DFT results

- YScO3 in Imma, at 15 GPa: r²SCAN unit-cell edge length a 5.435 Å, b-axis lattice constant 7.819 Å, c 5.444 Å, density ρ 5.222 g/cm3, mean nearest-neighbour distance 2.056 Å, smallest first-neighbour distance of scandium 2.012 Å; vs experimental value: YScO3 (perovskite, Pnma) at ambient pressure: density 4.931 g/cm³ (from unit-cell volume)